Simulation summary

1. C₂₂H₂₀Ag₂F₆N₄O₆S₂ in No. 2: r2SCAN+rVV10 ∂E_g/∂p -77.5 meV/GPa, calculated dE_g/d ln V 1.17 eV, calculated logarithmic volume derivative of the minimum direct bandgap 1.10 eV, bulk modulus B 15.1 GPa